DFT results

* CoNi3Ge2Si2 (Pm): PET-OMat-S (machine-learned potential) bulk modulus 156 GPa
* Rb2O6IBr (Cm): PBEsol bulk modulus 23 GPa
* trigonal copper zirconium nitride Cu2ZrN2 (P-3m1, trigonal): PET-OMAD-S (machine-learned potential) bulk modulus 178 GPa
* rhombohedral bismuth aluminum iron oxide Bi2AlFeO6 (R3, rhombohedral): WC (remark: not the ground state) bulk modulus 137 GPa